Calculations on MgCePt2P2 (P-3m1) with N12 (remark: doubtful: it relaxed to a cell whose proportions differ from the given one's by over 8%) yield a density of states within about 0.2 eV of the Fermi level of 2.566 states/eV per atom.

Calculations on the titanium lead selenide TiPbSe (P4/nmm, No. 129) with BEEF-vdW yield a density of states within about 0.2 eV of the Fermi level of 0.725 states/eV per atom.

Calculations on the Ni-Co-Pd-Pt compound Ni5CoPd3Pt (Pmm2, No. 25) with MACE-MPA-0 (machine-learned potential) yield a lowest optical phonon at the zone centre (negative if imaginary) of 51.40 cm⁻¹.

Calculations on Li2SiTeO6 (R3, No. 146) with PET-OMat-S (machine-learned potential) (remark: without LO-TO splitting) yield a top optical phonon of 703 cm⁻¹.

Calculations on TaCrW2C3 (R3m) (at 6 GPa) with DFT (r2SCAN) yield a volume of 10.8 Å³ per atom.

Calculations on the Ag-In-Sn compound Ag12In3Sn (Im-3m, No. 229) with PET-OMAD-S (machine-learned potential) yield a longitudinal speed of sound in a polycrystal of 3.493 km/s, a transverse speed of sound in a polycrystal of 1.379 km/s and an elastic Debye temperature of 177.8 K.

Calculations on the Pd-Li compound PdLi4 (Immm, No. 71) with DFT (r2SCAN) yield a volume of 16.1 Å³ per atom.

With SevenNet-0 (machine-learned potential), we obtain for La4SiSbTe2 (Imma, No. 74) a volume of 33.7 Å³ per atom.

With vdW-DF-cx, we obtain for tetradymite-type Bi2Se2Te (biaxially strained by +1.5% in the (11-20) plane) a mean electron mass of 0.14 electron masses.

Calculations on Ni4Ru3Al (Pmmm) (+1.5% biaxial strain in the (001) plane) with LAK yield a density of states within about 0.2 eV of the Fermi level of 1.157 states/eV per atom.

With OFR2, we obtain for the Ir-Rh-Ag compound Ir2Rh3Ag (P3m1, No. 156) an energy of formation of 0.12 eV per atom.

With MACE-MPA-0 (machine-learned potential), we obtain for the Ir-Ni compound Ir3Ni5 (Cmmm, No. 65) a shear modulus (Hill average) of 112.8 GPa, a Young's modulus (Hill average) of 296.4 GPa, a Poisson's ratio (Hill average) of 0.314, a longitudinal speed of sound in a polycrystal of 5.343 km/s, a transverse speed of sound in a polycrystal of 2.784 km/s and an elastic Debye temperature of 400.6 K.

Calculations on Sn4Si9C (Cm) (+1.6% uniaxial strain along [001]) with GFN1-xTB (tight binding) yield a volume of 21.2 Å³ per atom.

Calculations on ordered TiFeIrAl0.5Ga0.5 (P-4m2, No. 115) with DFT (r2SCAN) yield a shear modulus (Hill average) of 136.4 GPa, a Young's modulus (Hill average) of 342.3 GPa, an elastic constant C11 of 419.2 GPa, an elastic constant C12 of 129.5 GPa and an elastic constant C13 of 149.8 GPa.

With Stillinger-Weber (force field), we obtain for the cadmium mercury telluride Cd5Hg2Te7 (R3m, No. 160) a shear modulus (Hill average) of 18.24 GPa, a Young's modulus (Hill average) of 47.89 GPa, an elastic constant C11 of 69.09 GPa, an elastic constant C12 of 30.52 GPa, an elastic constant C13 of 28.07 GPa and an elastic constant C33 of 71.43 GPa.

With DFT (r2SCAN), we obtain for the Mg-Ag-Pd-Al compound Mg2Ag3PdAl4 (P1, No. 1) (uniaxial strain ∥ [100]: +2.4%) a density of states within about 0.2 eV of the Fermi level of 0.273 states/eV per atom, an energy relative to the unstrained cell of 3.030 meV/atom and a uniaxial stress, positive in tension of 2.051 GPa.